| formula | system | method | remark | integrated spin magnetization in the atom's Voronoi volume [electrons] | s-orbital spin population in the atom's PAW sphere [electrons] | integrated p spin density inside the atomic PAW sphere [electrons] | d-projected spin magnetization within the atom's PAW sphere [electrons] |
|---|---|---|---|---|---|---|---|
| beta-CSi | substitutional O on the C site, 3C polytype, charge +1, spin 1/2, about Td symmetry, nucleus: Si with 3 C at 1.84 Å and 1 O at 2.02 Å, with the most spin, mean of 4 alike | HSE06 | the cell is far too small for this state | 0.039 | 0.001 | 0.016 | 0.001 |